{"formula": "LiF", "sg": "Fm3̄m", "case": "mode I cleavage on (111)", "xc": "DFT-r2SCAN", "remark": "this method missed its lab check; a lower structure may be missing; may depend on the slab's thickness; leaves out plastic flow and lattice trapping", "Griffith mode-I fracture toughness [MPa m^0.5]": 0.55}
{"formula": "the aqueous cleavage of the Ta-O bond of TaO(OH)2-OTaO(OH)2 (a cluster model of Ta2O5) by HO2⁻ (keeping its O-O bond)", "case": "3 further explicit waters, etchant at 1 mol/L, a path on which the metal first binds the new group", "xc": "PBE0-D3(BJ)/SMD//B3LYP-D4", "remark": "this method missed its lab check; in ωB97M-V/SMD it lies below a neighboring minimum, so is no barrier from that side; includes the metal's uptake of water; the metal may hold too few waters; forms with a further bridge, which can be much lower, were left out", "Gibbs energy of the third transition state relative to the separated reactants (H transfer, 25 °C) [kJ/mol]": -131.4}
{"formula": "clean β-Si₃N₄(0001) slab", "case": "Ti atom (bonded to 4 N, and to N of the surface) of intact adsorbed Ti(NMe2)4, adsorbed at a surface density of 0.67 × 10¹⁴ per cm²", "xc": "HSE06 ΔSCF on r2SCAN+rVV10 geometries", "remark": "its lab check passed, but had no case like this; the surface is metastable, as it has a lower form; its calibration, in a metal, may not carry over; at best metastable, as a reacted form is lower; less sure, as electrons probably drifted into a level that the hole pulls down; less sure for a transition metal in a compound", "core-level Ti 2p3/2 binding energy (from the vacuum level of the adsorbate-free surface, calibrated to one measured line) [eV]": 462.87}
{"formula": "N_O in amorphous In-Ga-Zn-O (In:Ga:Zn = 2:2:1)", "case": "site: O, original bonds: O–Ga 1.85 Å, O–Ga 1.86 Å, O–In 2.25 Å", "xc": "HISS", "remark": "a learned potential made the glass; not checked against measurements, and a related check on crystals missed; a single hole may be bound too weakly; one site in one model", "transition level below conduction band (+1/0) [eV]": 1.32, "transition level above valence band (+1/0) [eV]": 2.06}
{"formula": "Cl/Ru(101̄0) with 13.1 Cl atoms nm⁻² adsorbed on the originally clean surface", "case": "lateral cell area of 0.92 nm²", "xc": "r2SCAN+rVV10", "remark": "a rebuilt layer, which a real surface needn't reach; from a provisional projection; r2SCAN+rVV10's magnetism here may be an artefact", "mean Cl-Ru ICOHP (added Cl bonded to 3 Ru) [eV]": -1.93, "mean Cl-Ru bond order ICOBI (added Cl bonded to 3 Ru)": 0.27}
{"formula": "reaction CH₃OH* → CH₂OH* + H* on Rh(211) precovered with 1.7 hfac per nm²", "case": "1.78 nm² cell, hfac: hexafluoroacetylacetonate", "xc": "RPBE//rev-vdW-DF2", "remark": "the layer has a lower arrangement that the search missed; the layer rearranges into a higher form than its reference, and a lower one may exist; the search may have missed a lower arrangement of the layer; the clean surface's cell may differ in width", "energy of the transition state less that on the clean surface, both relative to the gas [eV]": 0.34}
{"formula": "amorphous In-Zn-O with In:Zn = 5:1", "case": "In atom (bonded to 5 O; 3.67 Å from the defect) at an O vacancy (charge +2; the missing O was bonded to 1 In and 2 Zn; nearest metals Zn at 2.0 Å, Zn at 2.1 Å, In at 2.3 Å, Zn at 3.2 Å and In at 3.6 Å)", "xc": "HSE06 on r2SCAN geometries", "remark": "such values missed their lab check, which had only other elements; a learned potential made the glass", "quadrupole coupling C_Q of ¹¹⁵In [MHz]": 389}
{"formula": "amorphous Ga-Zn-O with Ga:Zn = 2:1", "case": "O atom (bonded to 2 Ga and 1 Zn; 2.86 Å from the defect) at interstitial H (charge -1; as H on metal; nearest metals Ga at 1.5 Å, Ga at 2.6 Å, Ga at 2.8 Å, Ga at 3.1 Å and Zn at 3.1 Å)", "xc": "DFT-r2SCAN", "remark": "not checked against measurements; a learned potential made the glass; usually not the lowest form at this charge; includes a lasting rearrangement of the glass; without the cell's charged background, about 0.2 eV higher per unit of positive charge; with the core hole its sign may differ", "initial-state O 1s binding-energy shift (relative to its element's mean in the defect-free film) [eV]": -0.26, "initial-state O 1s binding-energy shift (relative to the same atom without the defect) [eV]": 0.03}
{"formula": "a-InGaZnO (In:Ga:Zn = 1:3:6)", "case": "O atom (bonded to 2 Ga and 1 Zn; 2.46 Å from the defect) at an O vacancy holding two H (charge 0; as two H on metals; the missing O was bonded to 1 Ga and 3 Zn; nearest metals Ga at 1.6 Å, Zn at 2.1 Å, Zn at 2.2 Å, Zn at 2.7 Å and Zn at 3.4 Å)", "xc": "DFT-r2SCAN", "remark": "such values missed their lab check; a learned potential made the glass", "quadrupole coupling C_Q of ¹⁷O [MHz]": 4.72, "field-gradient asymmetry η": 0.69}
{"formula": "polar orthorhombic ZrO₂ (space group 29) with cation-site La at 6.25% and compensating O vacancies on 1.56% of the O sublattice", "case": "biaxially strained (-2%) (001) film, single Zr₃₀La₂O₆₃ SQS, coherent polarization reversal through the tetragonal structure", "xc": "r2SCAN+rVV10", "remark": "not checked against measurements; the tetragonal structure is distorted; the reversed state isn't stable", "barrier to reach the tetragonal phase [meV per formula unit]": 36.6}
{"formula": "monoclinic HfO₂", "sg": "P2₁/c", "case": "C_O–Y_Hf center, charge +2, spin 1/2, on the O site with 3 Hf at a mean 2.08 Å, about C1 symmetry, nucleus: Hf with 6 O at 2.06 to 2.22 Å and 1 C at 2.30 Å, 2.3 Å from the atom with the most spin", "xc": "DD-PBE0 on HSE06 geometries", "net spin on the atom (in its Voronoi cell) [electrons]": 0.096}
{"formula": "NiSi", "sg": "Pnma", "case": "iridium diffusion via vacancies, initial Ir substitution on the Si sublattice with an Si vacancy, most stable pair places Ir on a Ni site, setting b < a < c", "xc": "optB86b-vdW on r2SCAN geometries", "remark": "the same calculation in r2SCAN missed its lab check", "activation energy of diffusion at a fixed vacancy concentration [eV]": 0.56}
{"formula": "a shorted capacitor of polar (Pca21) HfO2 (001) between Au(111) electrodes", "case": "8 cation planes thick, fcc Au strained to fit the film, abrupt single-domain model, polarization counted from cubic fluorite", "xc": "PBEsol with a finer k-mesh on r2SCAN+rVV10 geometries", "remark": "the same calculation in HSE06 missed its lab check; an electrode reconstructed", "hole barrier (interface that the polarization points toward) [eV]": 1.46}
{"formula": "amorphous In-Ga-Zn oxide (In:Ga:Zn = 2:1:2)", "case": "Ga atom (bonded to 4 O; 3.94 Å from the defect) at an O vacancy holding one H (charge +1; as H on metal; the missing O was bonded to 2 In and 1 Zn; nearest metals In at 2.0 Å, Zn at 2.1 Å, In at 2.1 Å, Zn at 2.9 Å and Ga at 3.6 Å)", "xc": "DFT-r2SCAN", "remark": "such values missed their lab check; a learned potential made the glass", "quadrupole coupling C_Q of ⁷¹Ga [MHz]": -17.4, "field-gradient asymmetry η": 0.25}
{"formula": "diamond cubic Si", "sg": "Fd3̄m", "case": "Au_Si–In_Si center, charge +1, spin 1/2, about Cs symmetry, nucleus: In with 3 Si at 2.54 to 2.55 Å and 1 Au at 2.73 Å, part of the defect, 4.03 Å from the atom with the most spin", "xc": "DD-PBE0 on HSE06 geometries", "net spin on the atom (in its Voronoi cell) [electrons]": 0.014}
{"formula": "(101) face of α-cristobalite (SiO₂) bearing 4.9 single silanols (≡Si–OH) per square nanometre", "case": "reaction O-SiH3* + glycol → O-SiH2(OCH2CH2OH)* + H2 (co-reactant's ligand exchange; following O-H* + SiH3(NiPr2) → O-SiH3* + HNiPr2; the grafted Si is bonded to one O of the surface), periodic cell with a 1.63 nm² cross section", "xc": "r2SCAN+rVV10", "highest occupied level of the slab (before the step, relative to vacuum) [eV]": -8.12, "lowest unoccupied level of the slab (before the step, relative to vacuum) [eV]": -1.52, "change in the cell's outward dipole (at the transition state, from the surface before the step) [e Å]": 0.48}
{"formula": "hydrogen-covered germanium (110) surface", "case": "reaction GaCl3(g) + H* → GaCl2* + HCl(g) (exchange with a surface group; the two bonds swap partners) at a surface Ge atom, 1.36 nm² slab cell", "xc": "RPBE//r2SCAN+rVV10", "remark": "not checked against measurements", "activation barrier (from the adsorbed state) [eV]": 1.38, "transition-state energy (relative to the separated reactants) [eV]": 1.43, "reverse barrier (from the adsorbed products) [eV]": 0.89, "overall barrier (largest rise from any state to a later one, desorption included) [eV]": 1.43}
{"formula": "4H-SiC", "case": "vanadium incorporated on the silicon sublattice, 4H polytype, charge 0, spin 1/2, on the quasi-cubic site of Si, about Cs symmetry, nucleus: Si with 4 C at 1.87 to 1.90 Å, 3.07 Å from the atom with the most spin, mean of 2 alike", "xc": "DD-PBE0 on HSE06 geometries", "remark": "the isotropic part lacks core polarization", "isotropic ²⁹Si hyperfine coupling a [MHz]": -28.7, "axial ²⁹Si hyperfine coupling b (A∥ = a + 2b) [MHz]": -1.64}
{"formula": "diffusion of the interstitial N along the coincidence interface of Al3Sc(111) with Si-terminated 3C-SiC(111)", "case": "matched at 4:13 surface cells, rotated by 13.9°, SiC strained by 4.1% and 4.1%", "xc": "DFT-PBEsol", "remark": "the same calculation in r2SCAN missed its lab check; an idealized interface", "migration barrier (along [10-1]) [eV]": 2.10, "migration barrier (along [-12-1]) [eV]": 2.10, "migration barrier in the easiest direction minus the bulk's [eV]": 1.00, "migration barrier in the easiest direction minus the bulk's, plus the segregation energy [eV]": -0.44}
{"formula": "amorphous Ga-Zn oxide (Ga:Zn = 1:1)", "case": "O atom (bonded to 1 Ga and 2 Zn; to 1 Ga and 3 Zn without the defect; 2.71 Å from the defect) at an O vacancy (charge +2; the missing O was bonded to 2 Ga and 1 Zn; nearest metals Zn at 2.1 Å, Ga at 2.1 Å, Ga at 2.5 Å, Ga at 3.1 Å and Ga at 3.7 Å)", "xc": "DFT-r2SCAN", "remark": "such values missed their lab check; a learned potential made the glass; includes a lasting rearrangement of the glass", "quadrupole coupling C_Q of ¹⁷O [MHz]": 4.60, "field-gradient asymmetry η": 0.86}
{"formula": "gas-phase insertion NbH3Cp2 + SiCl2 → NbH2(SiHCl2)Cp2", "xc": "ωB97X-D3(BJ)", "Nb-H distance (reacting bond in the first reactant) [Å]": 1.74, "Nb-H Mayer bond order (reacting bond in the first reactant)": 0.85, "Hirshfeld charge on the Nb in the first reactant [e]": 0.41}
{"formula": "hexagonal La₂O₃", "sg": "P3̄m1", "case": "Ti_La, charge +2, spin 1/2, about Cs symmetry, nucleus: O with 4 La at 2.37 to 2.44 Å, 2.96 Å from the atom with the most spin, mean of 2 alike", "xc": "DD-PBE0 on HSE06 geometries", "isotropic ¹⁷O hyperfine coupling a [MHz]": -2.10, "axial ¹⁷O hyperfine coupling b (A∥ = a + 2b) [MHz]": -3.64, "quadrupole coupling eQVzz/h of ¹⁷O [MHz]": -0.60, "net spin on the atom (in its Voronoi cell) [electrons]": 0.019}
{"formula": "Hf-O bond scission in Hf(OSiH₃)₂(OH)-OSiH₃ (Hf silicate cluster model) by H₂O₂ in water without O-O bond cleavage", "case": "with 3 extra explicit water molecules and 1 M etchant, route where the new group first attaches to the metal", "xc": "LC-ωPBE-D3(BJ)/SMD//B3LYP-D4", "remark": "this method missed its lab check; the change with temperature is unreliable; the metal has fewer neighbors than in many solids, so may react far more easily than its film; the metal may hold too few waters; ωB97M-V's barriers on metals are below measured ones; forms with a further bridge, which can be much lower, were left out", "log10 of the Eyring rate per bond in s⁻¹ (80 °C, 1 mol/L of etchant)": 5.0}
{"formula": "amorphous In-Ga-O with In:Ga = 1:5", "case": "O atom (bonded to 3 Ga; 3.05 Å from the defect) at an O vacancy holding one H (charge -1; as H on metal; the missing O was bonded to 3 Ga; nearest metals Ga at 1.8 Å, Ga at 1.8 Å, Ga at 2.0 Å, Ga at 3.3 Å and Ga at 3.6 Å)", "xc": "DFT-r2SCAN", "remark": "not checked against measurements; a learned potential made the glass; metals trap two of the electrons, and in HSE06 such forms are almost never as stable as charge +1; without the cell's charged background, about 0.2 eV higher per unit of positive charge; with the core hole its sign may differ", "initial-state O 1s binding-energy shift (relative to its element's mean in the defect-free film) [eV]": 0.40, "initial-state O 1s binding-energy shift (relative to the same atom without the defect) [eV]": 0.06}